Fe₂LiRbO₄ in P2₁, #4 by r²SCAN+U → magnetic moment per atom 0.0 μB/atom
In₂GeS in I4̄2d, #122 by r²SCAN+rVV10 → magnetic moment per atom 0.0 μB/atom
Fe₂As (diiron arsenide) in P4/nmm, #129 by r²SCAN+rVV10 → magnetic moment per atom 0.0 μB/atom
SnCa₂S₄ in Cmcm, #63 by r²SCAN+rVV10 → magnetic moment per atom 0.0 μB/atom
Ta₂MgO₅ in C2, #5 by r2SCAN → magnetic moment per atom 0.0 μB/atom
SrGePN₃ in Cmc2₁, #36 by r²SCAN+rVV10 → magnetic moment per atom 0.0 μB/atom
LaYGa2O6 in I-4 by r²SCAN+rVV10 → magnetic moment per atom 0.0 μB/atom
Ti3P-type Ta₃Si by r2SCAN → magnetic moment per atom 0.0 μB/atom
CdK₄AsP in I4mm, #107 by r2SCAN → magnetic moment per atom 0.0 μB/atom
Sn₄CrTi₂ in Ama2, #40 by r2SCAN → magnetic moment per atom 0.0 μB/atom
Bi₁₀PdCoLa₁₃Te₃ in R3, #146 by r2SCAN (remark: the magnetic order is undecided) → magnetic moment per atom 0.0 μB/atom
Sr2YBiSe5 in Cmc21 by r2SCAN → magnetic moment per atom 0.0 μB/atom
SnY₂Se₄ in Cmc2₁, #36 by r²SCAN+rVV10 → magnetic moment per atom 0.0 μB/atom
YPaFe4 in F-43m by r2SCAN → magnetic moment per atom 1.1 μB/atom
Fe₂TaAs₃ in Pmn2₁, #31 by r²SCAN+rVV10 → magnetic moment per atom 0.0 μB/atom
Mg4V3O7 in R-3 by r²SCAN+U → magnetic moment per atom 0.0 μB/atom
HfO2 in Pbcn by r²SCAN+U → magnetic moment per atom 0.0 μB/atom
Zn₃As₂ (zinc arsenide) in R3̄, #148 by r2SCAN → magnetic moment per atom 0.0 μB/atom
BaCuO₂ (barium cuprate) in Cmcm, #63 by HSE06 → magnetic moment per atom 0.2 μB/atom
BaV3NS4 in P21 by HSE06 (remark: the magnetic order is undecided) → magnetic moment per atom 0.0 μB/atom
Mn3Se2S in P-6m2 by r²SCAN+rVV10 → magnetic moment per atom 0.0 μB/atom
NbNa₂SbO₆ in R3, #146 by r2SCAN → magnetic moment per atom 0.0 μB/atom
Al₃BiO₆ in P1̄, #2 by r²SCAN+rVV10 → magnetic moment per atom 0.0 μB/atom
TeS₂ (tellurium disulfide) in P2₁2₁2, #18 by r²SCAN+rVV10 → magnetic moment per atom 0.0 μB/atom